DFT results

- amorphous In-Ga oxide (In:Ga = 1:1), In atom (bonded to 6 O; 3.98 Å from the defect) at an O vacancy holding two H (charge +2; as one H on metal and a hydroxyl; the missing O was bonded to 3 Ga; nearest metals Ga at 1.9 Å, Ga at 2.0 Å, Ga at 2.4 Å, In at 3.3 Å and Ga at 3.3 Å): HSE06 on r²SCAN geometries (remark: such values missed their lab check, which had only other elements; a learned potential made the glass) quadrupole coupling constant C_Q of ¹¹⁵In 122 MHz
- monoclinic ZrO2 (P21/c), interstitial C, net spin 1 μB at charge -3 and 0 μB at charge -4, in a metastable form at charge -4: DD-r²SCAN (remark: one charge is never the lowest (negative U); the same atoms are lower as another defect; the host also self-traps holes; such values missed their lab check) vertical transition energy for radiative hole capture, initial charge state -4 3.23 eV, vertical valence-band-to-defect transition energy, initial charge -3 5.94 eV
- amorphous In-Ga-Zn-O (In:Ga:Zn = 1:4:1), O atom (bonded to 3 Ga; to 1 In and 2 Ga without the defect; 2.79 Å from the defect) at interstitial H (charge -1; as a hydroxyl; nearest metals Ga at 2.3 Å, Ga at 2.5 Å, Ga at 2.5 Å, Ga at 2.6 Å and Ga at 2.7 Å): HSE06 on r²SCAN geometries (remark: such values missed their lab check; a learned potential made the glass; it may ionize in a larger cell; metals trap two of the electrons, and in HSE06 such forms are almost never as stable as charge +1) ¹⁷O QCC (C_Q) 5.69 MHz
- alpha-Al2O3 (R-3c), Ru on Al's site, charge +1, spin 1, about C1 symmetry, nucleus: Ru with 6 O at 1.93 to 1.99 Å, part of the defect and with the most spin: HSE06 (remark: transition-metal guests' couplings missed their lab check; the orbital term is left out, and may be large) ¹⁰¹Ru Fermi-contact hyperfine parameter 74.6 MHz, ¹⁰¹Ru anisotropic hyperfine constant b (A∥ = a + 2b) -19.9 MHz
- ZrO2:Sn (Pca2₁, Sn on 6.25% of cation sites), (111) film at +2% biaxial strain, one quasi-random Zr30Sn2O64 cell, lowest unconstrained path found for polarization reversal in 32 formula units: LDA (remark: not checked against measurements; the saddle is unconfirmed) ferroelectric switching energy barrier 18.9 meV per formula unit
- gallium arsenide (GaAs), point defect Pt_Ga, in its lowest form at each charge: HSE06 (remark: the spin is unsure) defect relaxation volume for q = 0 -0.3 Å^3, slope of the defect formation energy versus biaxial strain in the (001) plane (tensile positive) for charge state 0 1 meV/%, strain derivative of the defect formation energy under uniaxial tension along [110], charge state 0 1 meV/%
- Zn2SnO4 (P4122) doped to 3.1×10²¹ cm⁻³ with W on the Zn sublattice (12.5% of sites), periodic array of neutral dopants, site beside 6 O, at the undoped r2SCAN lattice, site symmetry 2, no spin-orbit coupling: r2SCAN (remark: not checked against measurements) Fermi level position above the CBM (pristine host, same electron density, compensating jellium) 1.935 eV
- the reaction Si2Cl6* → SiCl2SiCl3* + Cl* on Ni/Si-terminated NiSi(111) precovered with 1.3 iPr-amd per nm², 1.54 nm² cell, iPr-amd: N,N'-diisopropylacetamidinate: r²SCAN+rVV10//rev-vdW-DF2 (remark: the same calculation in rev-vdW-DF2 missed its lab check on clean surfaces' barriers) activation barrier relative to the adsorbed reactant 0.61 eV, saddle-point energy with respect to the gaseous reactant -0.03 eV
- an adlayer of CO on Ir(100), 1.19 nm² cell: rev-vdW-DF2 work function at a coverage of 8.4 per nm² 6.59 eV, average Bader charge per adsorbate at a coverage of 8.4 nm⁻² -0.14 e, work function at a coverage of 10.1 per nm² 6.74 eV, average Bader charge per adsorbate at a coverage of 10.1 nm⁻² -0.15 e, work function at a coverage of 11.8 per nm² 6.76 eV, average Bader charge per adsorbate at a coverage of 11.8 nm⁻² -0.14 e
- Au at the Σ5 (210)[001] symmetric tilt grain boundary in bcc Mo, one solute atom per 0.89 nm²: r2SCAN (remark: not checked against measurements) E_seg^FS (substitutional site in bulk Mo → most stable site on either fracture surface, negative = bound) -2.62 eV
- beta-gallium oxide (#12), point defect Mn_Ga, charge -1, spin 5/2, on the Ga site with 6 O at a mean 2.00 Å, about Cs symmetry, nucleus: Mn with 6 O at 2.06 to 2.25 Å, part of the defect and with the most spin: PBEsol on HSE06 geometries (remark: not checked against measurements) ⁵⁵Mn quadrupole coupling constant CQ 20.5 MHz
- Si3N4 on (111) silicon, N atom (bonded to 3 Si at 1.71 to 1.76 Å; 3.9 Å from the defect's centre; 4.3 Å into the amorphous Si3N4 from the interface) at an N vacancy (charge +1; 3.6 Å into the amorphous Si3N4 from the interface) in a stack: r²SCAN ΔSCF on HSE06 geometries (remark: atoms' shifts narrowly missed their lab check; one small model of the interface; atoms move off their sites) N 1s core-level shift with respect to the mean binding energy in the interior of a-Si3N4 without the defect 0.77 eV